Calculated properties

| Formula | Symmetry | System | Functional | Remark | Result |
|---|---|---|---|---|---|
| pyridine adsorbed on GaN(0001), with three Cl for every four top Ga atoms | - | molecularly adsorbed at 0.95 per nm² | RPBE-D3//r2SCAN+rVV10 | not checked against measurements; the slab has an unscreened polarization field | adsorption energy (negative if bound) -0.38 eV |
| a-GaZnO (Ga:Zn = 5:1) | - | O atom (bonded to 3 Ga at 1.84 to 1.86 Å) (the lower in coupling of 2 such), quenched structure 6, no defects | r2SCAN with semicore states | such values missed their lab check; a learned potential made the glass | quadrupole coupling C_Q of ¹⁷O 6.08 MHz |
| amorphous InGaZnO4 with 6.9 OH per nm² | - | gain peak (mostly the O-H stretch of OH bonded to Hf and In) in the infrared difference spectrum (after less before, reacting groups only, field normal to the surface, 20 cm-1 line width) of the step O-HfCl3* + H2O → O-HfCl2(OH)* + HCl (earlier: HfCl4 binds at O-H and loses Cl as HCl), 1.2 nm² cell | r2SCAN+rVV10 | not checked against measurements; one small patch, and a learned potential made the glass; other bonds also changed, which the equation doesn't show; the product may have lower forms | infrared intensity gained (per cell, as that of one line of the same height) 32 km/mol |
| Si(111), with one F on each top Si atom, after adsorbing 6.9 F per nm² | - | 1.15 nm² cell | rev-vdW-DF2//r2SCAN+rVV10 | a rebuilt layer, which a real surface needn't reach; r2SCAN+rVV10 missed its lab check on level shifts | shift of the vacuum level from the unmodified surface (against the potential deep in the slab) -0.12 eV |
| pristine SrO-terminated (001) facet of SrTiO3 in its tetragonal phase | - | etch step CF3I(g) → CF3 (on 1 O and 2 Sr) + I (on 2 Sr), with the surface's Ti-O, Sr-O and Sr-O parted (CF3I breaking its C-I bond), 1.21 nm² supercell | r2SCAN+rVV10 | - | zero-point correction to the activation barrier (from the adsorbed state) -0.04 eV; zero-point correction to the transition-state energy (relative to the separated reactants) -0.04 eV; zero-point correction to the adsorption energy before reaction 0 eV; zero-point correction to the reaction energy (from the separated reactants to the product) 0.06 eV |
| aqueous cleavage of the Si-O bond of Si(CH=CH2)(CH3)2-OSiH3 (a cluster model of a silylated oxide or low-k film) by F⁻ | - | associative pathway, 3 additional explicit waters, etchant concentration 1 mol/L | PBE0-D3(BJ)/SMD//B3LYP-D4 | this method missed its lab check | Gibbs energy of the reactant complex relative to the separated reactants (25 °C) 33.9 kJ/mol; Gibbs energy of the first transition state relative to the separated reactants (Si-F forms, 25 °C) 93.4 kJ/mol; Gibbs energy of the intermediate relative to the separated reactants (adduct, 25 °C) 79.7 kJ/mol; Gibbs energy of the second transition state relative to the separated reactants (Si-O breaks, 25 °C) 80.1 kJ/mol; Gibbs energy of the product complex relative to the separated reactants (25 °C) 55.9 kJ/mol |
| a parallel bilayer of CdI2-type ZnBr2 on ZrS2 midway between AbC AbC and AbC BcA stacking | - | sites lettered from the bottom, anions in capitals, strained to a common lattice | rev-vdW-DF2 | not checked against measurements | electrostatic potential step (vacuum above minus below) 94.1 mV |
| second reaction intermediate of aqueous-phase cleavage of SiH(OH)2-SiH3, a silicon cluster model, at the Si-Si bond by the NH2O⁻ anion | - | 3 further explicit waters, etchant at 1 mol/L, associative path; at this point: with the bond broken and a new group on the center | ωB97M-V/SMD//B3LYP-D4 | - | intrinsic atomic orbital charge on the central Si 1.66 e; intrinsic atomic orbital charge on the leaving Si -0.29 e |
| reaction Sc(Me-amd)Cp2* → ScCp2* + Me-amd* on Al/Sc-terminated Al3Sc(111) precovered with 2.0 Me-amd per nm² | - | 2.03 nm² cell, Me-amd: N,N'-dimethylacetamidinate | harmonic transition-state theory on RPBE//rev-vdW-DF2 | may be too fast, as any rise to the separated fragments isn't counted | log10 of the reaction probability per collision from the gas (300 °C, if the layer doesn't block it) -50.9 |
| monoclinic HfO2 | P21/c | Nb on Hf's site next to Sc on Hf's site, in its lowest form at each charge | DD-r2SCAN | not checked against measurements | transition level above valence band (0/-1) 4.40 eV; pressure coefficient of the transition level's height above the valence band (0/-1) 24 meV/GPa; pressure coefficient of the transition level's depth below the conduction band (0/-1) -16 meV/GPa |
| 3C-gallium monophosphide | - | Tc substituting for Ga, charge -1, spin 1/2, about C3v symmetry, nucleus: Ga with 4 P at 2.34 to 2.36 Å, 3.79 Å from the atom with the most spin, mean of 3 alike | r2SCAN on HSE06 geometries | rough, as it's sensitive to the k-mesh; the isotropic part lacks core polarization; in a test radical the isotropic part was over 25% off the all-electron value | isotropic ⁶⁹Ga hyperfine coupling a -35.3 MHz; axial ⁶⁹Ga hyperfine coupling b (A∥ = a + 2b) -2.07 MHz |
| GeSe2 with an amorphous structure | - | one Ne atom, energetically preferred site in one glass model, centered 3.64 Å from the nearest atom of the unperturbed network, closest approach Ne–Se at 3.65 Å | r2SCAN+rVV10 | not checked against measurements; a learned potential made the glass | solution energy (from the free gas, negative if bound) -0.12 eV; zero-point correction to the solution energy 0.01 eV |
| magnesium monoxide (MgO) | Fm-3m | Ag substituting for Mg, charge +2, spin 1/2, about D4h symmetry, nucleus: Ag with 6 O at 2.02 to 2.17 Å, part of the defect and with the most spin | HSE06 | transition-metal guests' couplings missed their lab check; the orbital term is left out, and may be large | axial ¹⁰⁷Ag hyperfine coupling b (A∥ = a + 2b) -22.8 MHz |
| reaction SiF2I2* → SiF2I* + I* on Si-terminated ZrSi2(021) (axes c < a < b) | - | - | harmonic transition-state theory on rev-vdW-DF2 | this method missed its lab check on barriers; the saddle has no imaginary mode on a rigid slab; the saddle is mainly another motion than the bond's breaking | log10 of the forward rate constant in s⁻¹ (200 °C) 12.1; log10 of the forward rate constant in s⁻¹ (300 °C) 12.1; log10 of the forward rate constant in s⁻¹ (400 °C) 12.1; log10 of the backward rate constant in s⁻¹ (300 °C, per site at unit coverages) -2.9; log10 of the reaction probability per collision from the gas (300 °C) -0.2 |
| H interstitial near the interfaces of Hf0.5Zr0.5O2 on SiO2 on Si(001) | - | 0.3 Å into the amorphous SiO2 from interface 4, the lower (001) face of Si against SiO2, bonded to 1 O at charge +1, bonded to 1 Si at charge -1, Fermi level at the VBM of Si, against H2 molecules | HSE06 | one site in one model; its depth differs with its charge; not checked against measurements | formation energy (charge +1) 0.33 eV |
| monoclinic zirconium(IV) oxide | - | Nb substituting for Zr adjacent to Sc substituting for Zr, most favourable atomic arrangement for each defect charge | HSE06 | the pair may not be bound; the supercell may bias an open shell's anisotropy; not checked against measurements | lowest principal value of the elastic dipole (positive if it expands the crystal) (charge -2, Fermi level at the valence band top) -3.9 eV; middle principal value of the elastic dipole (positive if it expands the crystal) (charge -2, Fermi level at the valence band top) -0.7 eV; highest principal value of the elastic dipole (positive if it expands the crystal) (charge -2, Fermi level at the valence band top) 6.8 eV |